Within r2SCAN meta-GGA, the Mg-Zn-Sn compound Mg$_2$ZnSn$_2$ (Ibam) is found to have a ħω_p of 5.27 eV, a Fermi velocity v$_F$ (rms) of 8.12 ×10⁵ m/s, a ρ·λ of 15.6 ×10⁻¹⁶ Ω m², a lowest plasma frequency ω$_p$ of 4.34 eV, a largest principal value of ω$_p$ of 5.82 eV and a ρ × λ (best axis) of 13.0 ×10⁻¹⁶ Ω m².

Within r2SCAN meta-GGA, SrCuSn3 (Cmcm) is found to have a ħω_p of 4.38 eV, a Fermi velocity v$_F$ (rms) of 7.74 ×10⁵ m/s, a ρ·λ of 21.4 ×10⁻¹⁶ Ω m², a lowest plasma frequency ω$_p$ of 2.09 eV, a largest principal value of ω$_p$ of 5.20 eV and a ρ × λ (best axis) of 15.5 ×10⁻¹⁶ Ω m².

BaScAu$_2$Sb$_2$ (barium scandium gold antimonide) (P$\bar{3}$m1) was studied in r²SCAN+rVV10, where its ħω_p equals 2.68 eV, its Fermi velocity v$_F$ (rms) equals 3.54 ×10⁵ m/s, its ρ·λ equals 26.3 ×10⁻¹⁶ Ω m², its lowest plasma frequency ω$_p$ equals 0.89 eV, its largest principal value of ω$_p$ equals 3.22 eV and its ρ × λ (best axis) equals 18.6 ×10⁻¹⁶ Ω m².

Na2CaUTe4 (P2/m) was studied in r²SCAN+rVV10, where its ħω_p equals 1.21 eV, its Fermi velocity v$_F$ (rms) equals 2.63 ×10⁵ m/s, its ρ·λ equals 108 ×10⁻¹⁶ Ω m², its lowest plasma frequency ω$_p$ equals 0.18 eV, its largest principal value of ω$_p$ equals 1.95 eV and its ρ × λ (best axis) equals 48.9 ×10⁻¹⁶ Ω m².

La$_4$PNS$_2$ (P2/m) was studied in r2SCAN meta-GGA, where its ħω_p equals 3.41 eV, its Fermi velocity v$_F$ (rms) equals 5.62 ×10⁵ m/s, its ρ·λ equals 25.1 ×10⁻¹⁶ Ω m², its lowest plasma frequency ω$_p$ equals 3.28 eV, its largest principal value of ω$_p$ equals 3.64 eV and its ρ × λ (best axis) equals 21.9 ×10⁻¹⁶ Ω m².

Within r2SCAN meta-GGA, Nb2VW3Mo6 (Immm) is found to have a ħω_p of 6.65 eV, a Fermi velocity v$_F$ (rms) of 8.04 ×10⁵ m/s, a ρ·λ of 9.49 ×10⁻¹⁶ Ω m², a lowest plasma frequency ω$_p$ of 6.46 eV, a largest principal value of ω$_p$ of 6.85 eV and a ρ × λ (best axis) of 8.82 ×10⁻¹⁶ Ω m².

the Y-Ir-Zn-Ga compound Y$_2$Ir$_4$ZnGa$_3$ (P$\bar{4}$m2) was studied in r2SCAN meta-GGA, where its ħω_p equals 3.75 eV, its Fermi velocity v$_F$ (rms) equals 4.91 ×10⁵ m/s, its ρ·λ equals 17.7 ×10⁻¹⁶ Ω m², its lowest plasma frequency ω$_p$ equals 3.01 eV, its largest principal value of ω$_p$ equals 4.06 eV and its ρ × λ (best axis) equals 15.2 ×10⁻¹⁶ Ω m².

Within r2SCAN meta-GGA, Zr11Fe4Zn9 (Cmmm) is found to have a ħω_p of 2.08 eV, a Fermi velocity v$_F$ (rms) of 2.44 ×10⁵ m/s, a ρ·λ of 29.9 ×10⁻¹⁶ Ω m², a lowest plasma frequency ω$_p$ of 1.29 eV, a largest principal value of ω$_p$ of 2.87 eV and a ρ × λ (best axis) of 16.6 ×10⁻¹⁶ Ω m².